Calculated properties

* acid dissociation [Pd(NO$_3$)(H$_2$O)$_3$]⁺ ⇌ [Pd(NO$_3$)(OH)(H$_2$O)$_2$] + H⁺ in water, ligand, in any protonation state: nitrate: ωB97M-V/C-PCM//B3LYP-D4 with no outer waters and a literature proton hydration energy (remark: the same calculation in ωB97M-V/SMD missed its lab check) acid ionization constant (pK_a) at 25 °C -3.2
* electron-impact ion-pair formation from gas-phase GeCl$_2$(NH$_2$)$_2$ giving GeCl(NH$_2$)$_2$⁺ and Cl⁻: B2GP-PLYP-D3(BJ)//ωB97X-D3(BJ) (remark: not checked against measurements) thermodynamic threshold energy at 0 K 7.37 eV
* amorphous Al$_2$O$_3$ surface bearing 7.2 OH groups per nm², reaction O-[C4H12NSi]* + AlMe3 → O-AlMe2* + [C4H12NSi]Me (AlMe3 = trimethylaluminium) at a full inhibitor layer of bis(dimethylamino)dimethylsilane (bound by SiMe2(NMe2)2 + H* → SiC4H12N* + C2H7N; 1.8 per nm²), less one molecule per cell,, 1.11 nm² cell: optB88-vdW//r2SCAN+rVV10 (remark: not checked against measurements; one patch of a glass that a learned potential made; other bonds change too; the slab has a lower form) reaction energy to the adsorbed products, relative to the separated reactants -1.81 eV, energy of the separated products relative to the separated reactants -0.65 eV
* H$_2$O$_2$ adsorbed on CH$_3$-terminated Si(111), with one CH$_3$ on each top Si atom, coverage 0.87 per nm², intact: rev-vdW-DF2//r2SCAN+rVV10 (remark: not checked against measurements; at best metastable, as a reacted form is lower in r2SCAN+rVV10) adsorption energy (negative if bound) -0.17 eV
* clean Mo(110), surface Mo atom (bonded to H and 10 Mo, and to S of the adsorbate; 0.1 Å above the adsorbate-free surface's top heavy atom) beside reacted BuSH (split into C4H9S (on Mo) and H (on Mo)), coverage 0.89 per nm²: PBEsol ΔSCF on r2SCAN+rVV10 geometries (remark: its lab check passed, but had no case like this; other products may be lower) Fermi-referenced Mo 3d5/2 XPS binding energy calibrated to a single measured peak 227.79 eV, Mo 3d5/2 binding energy shift relative to the substrate peak -0.10 eV
* O$_2$ adsorbed on the O-precovered (7.3 nm⁻²), Si-terminated (112) surface of tetragonal MoSi$_2$, 1.24 nm² cell: rev-vdW-DF2 (remark: the surface itself rearranges; the layer rearranges into a lower form than its reference; an adsorbed state may be short-lived; it may split as it lands; the layer has a lower arrangement that the search missed; may include a further rebuilding of the surface) total net Bader charge summed over the adsorbate atoms -1.58 e, adsorption-induced work function change 0.35 eV, maximum harmonic vibrational wavenumber of the adsorbate 839 cm^-1
* amorphous In-Ga-Zn-O (In:Ga:Zn = 2:1:1), O atom (bonded to 1 In and 2 Ga; 2.92 Å from the defect) at interstitial H (charge -1; as H on metal; nearest metals Zn at 1.6 Å, In at 2.1 Å, Ga at 2.7 Å, Zn at 2.8 Å and In at 3.2 Å): LAK on r2SCAN geometries (remark: such values missed their lab check; a learned potential made the glass; usually not the lowest form at this charge) C_Q (e²qQ/h) of ¹⁷O 5.36 MHz
* gallium nitride (GaN), palladium atom occupying a gallium lattice site (Pd$_\text{Ga}$): r2SCAN with HSE06 band edges (remark: less sure for a partly filled d or f shell; the host's gap may be too narrow) transition level ε(+/2+) measured from the VBM 0.36 eV, transition level ε(+/2+) measured down from the CBM 2.85 eV, transition level ε(0/+) measured from the VBM 0.80 eV, transition level ε(0/+) measured down from the CBM 2.42 eV, transition level ε(-/0) measured from the VBM 2.28 eV, transition level ε(-/0) measured down from the CBM 0.94 eV
* free-standing (001) slab of nonpolar orthorhombic (Pbcn) HfO$_2$ with 5 cation layers, indexed on a 4.9 × 5.7 × 5.2 Å cell, bare: r2SCAN+rVV10 (remark: not checked against measurements) mean d(M–O_2c) at the surface 1.96 angstrom, Bader partial charge averaged over surface oxygen atoms bridging 2 cations -1.26 e, mean d(M–O_3c) at the surface 2.14 angstrom, Bader partial charge averaged over surface oxygen atoms bridging 3 cations -1.36 e
* H loss from cyclic CH$_2$CH$_2$CH$_2$CH$_2$CH* to cyclic CH$_2$CH$_2$CH$_2$CHCH* and adsorbed H on Si-terminated NiSi$_2$(111): optB88-vdW//rev-vdW-DF2 (remark: not checked against measurements) Δ$_r$E for separately adsorbed species 0.36 eV
* zinc-blende SiGe, phosphorus–antimony defect pair (P$_\text{Ge}$–Sb$_\text{Si}$), an ordered alloy, in its lowest form at each charge: r²SCAN (remark: not checked against measurements) charge-state +1 relaxation volume, Fermi level pinned to the valence band edge 10.5 Å3, charge-state +1 relaxation volume, Fermi level pinned to the conduction band edge 7.7 Å3, change in formation energy per unit tensile biaxial strain in the (001) plane for charge state +1 with the Fermi level at the valence band maximum -72 meV/%, strain derivative of the defect formation energy for uniaxial stress along [110] (tensile strain positive), charge state +1, E$_F$ at the VBM, minimum over defect orientations -64 meV/%, formation energy change per unit tensile strain under [110] uniaxial stress, highest value over orientations, q = +1, E$_F$ at the valence band maximum -6 meV/%
* CCO adsorbate on Pt(111): rev-vdW-DF2 (remark: this method missed its lab check) formation energy w.r.t. CH$_4$(g) + H$_2$O(g) + H$_2$(g) 2.95 eV
* thermal ALD recipe for Rh on Rh(111) (Rh(acac)(cod)/purge/O$_2$/purge/NH$_3$/purge), doses: 10 Pa for 2 s then 100 Pa for 10 s then 100 Pa for 10 s, with 5 s purges, acac: acetylacetonate, cod: 1,5-cyclooctadiene: a mean-field microkinetic model on r2SCAN+rVV10//rev-vdW-DF2 (worse than guessing on published processes) (remark: this model missed its lab check; the model has no sink for the precursor's carbon, so any that stays limits growth; the slab's lower magnetic state isn't used; self-limited growth) net Rh growth per cycle at 300 °C 1.8 atoms/nm², net Rh growth per cycle at 400 °C 1.8 atoms/nm²
* amorphous SiO2 of ordinary density, built by bond switching, reaction Si-O + HF → Si-F + H-O of one molecule with one Si-O bond, lowest found in a search over such bonds: r2SCAN+rVV10 (remark: this method missed its lab check on reaction energies; the glass is a bond-switching model) ΔE$_{rxn}$ (vs. free molecule + empty glass, negative = favourable) -1.28 eV
* amorphous InZnO_x (In/Zn = 1/1), Zn atom (neighbours O at 1.84, 1.87 and 1.91 Å; nearest metal Zn at 3.02 Å; 3.52 Å from the defect) at interstitial H (charge +1; as a hydroxyl; nearest metals Zn at 2.3 Å, Zn at 2.5 Å, In at 2.6 Å, Zn at 2.9 Å and In at 2.9 Å): r²SCAN (remark: such values missed their lab check; a learned potential made the glass) ⁶⁷Zn quadrupole coupling constant (C_Q) 51.9 MHz, EFG asymmetry parameter η 0.41
* La-doped wurtzite AlN with La on 25% of cation sites, filling adjacent (0001) planes one after another, stress-free, Al36La12N48 cell: HSE (remark: this method missed its lab check) calculated bandgap (counting any defect levels) 2.15 eV